DFT results

1. CoPt₂NiSi₄ (#6), -3% biaxial strain in the (010) plane: r²SCAN (remark: doubtful: the average over energy may be far from the value at the Fermi level itself, and can even change the other way) DOS near EF (about ±0.2 eV) 0.264 states/eV per atom